Simulation summary

A Hf_Al center in AlN (aluminium nitride) (charge 0, spin 1/2, about Cs symmetry, nucleus: Al with 4 N at 1.87 to 1.90 Å, 5.27 Å from the atom with the most spin) was studied in PBEsol on HSE06 geometries (remark: the isotropic part lacks core polarization), where its ²⁷Al isotropic hyperfine coupling constant equals 23.4 MHz and its ²⁷Al anisotropic hyperfine constant b (A∥ = a + 2b) equals 0.77 MHz.